Formula, Theory, W-C distance in the transition state (breaking bond) [Å], Magnitude of the transition state's imaginary frequency (rigid slab) [cm-1], Net Bader charge on the adsorbate in the transition state [e], Zero-point correction to the forward barrier [eV]
surface reaction W(CH3)Br_ads → WBr_ads + CH3_ads over W(110), rev-vdW-DF2, 2.88, 156, -0.77, -0.03
W(CO)* → W* + CO* on Si-terminated WSi2(112) in its tetragonal structure, rev-vdW-DF2, 2.76, 44, -0.55, -0.01